Simulation summary

| Formula | Case | Functional | Distance from Cu to Si (the 4 nearest Si) [Å] | Distance from Cu to Si (the 5th to 10th nearest Si) [Å] |
|---|---|---|---|---|
| Si | Cu in an interstitial position (Cu_i), electrically neutral, paramagnetic with 1 unpaired e⁻ | PBEsol | 2.42 | 2.73 |